First-principles data

BaWO4 (I41/amd, no. 141)
functional: r2SCAN meta-GGA
mass per unit volume: 5.514 g/cm3
mean nearest-neighbour (NN) spacing: 1.941 Å
a: 8.032 Å
lattice parameter c: 7.192 Å
shortest W nearest-neighbor distance: 1.790 Å
measured: BaWO4 (tetragonal, I41/a): density = 6.35 g/cm³